Calculated properties

The (11-20) facet of Cr2AlC in R-3m (5.6 Å film) was studied in PBEsol, where its near-Fermi-level density of states (DOS, window half-width ≈ 0.2 eV) equals 0.927 states/eV per atom, its degree of spin polarisation around EF equals 29.54 % and its maximum site-projected spin moment equals 1.965 μ_B.
A sheet of PtTeCl2 in P-1 (2 layers) was studied in TASK, where its electron affinity χ equals 5.35 eV.
Substitutional Sb in bcc Au (1 in 32) was studied in BLYP, where its near-Fermi-level density of states (DOS, window half-width ≈ 0.4 eV) equals 0.293 states/eV per atom.
The (0001) facet of NiSn3 in P63/m (4.0 Å film) was studied in PBEsol+DMFT, where its theoretical band gap equals 0.00 eV.